First-principles data

At the r²SCAN+U, by a search for non-collinear orders level, β-iron(II) molybdate shows a net magnetisation with non-collinear spins allowed of 0.00 μB per formula unit. According to DFT-r2SCAN, the (111) facet of nickel chromate (NiCrO4) (Cmcm, orthorhombic) has a surface energy σ of 0.79 J/m2. According to r²SCAN+rVV10, the (100) facet of potassium hexaiodotellurate (K2TeI6) (P21/c, monoclinic) has a surface energy σ of 0.16 J/m2. At the r²SCAN+U level, alpha-PbO2-type manganese difluoride shows a bulk modulus B of 81 GPa. When MnF2 (rutile, P42/mnm) is measured, the bulk modulus is 89 GPa (ultrasonic).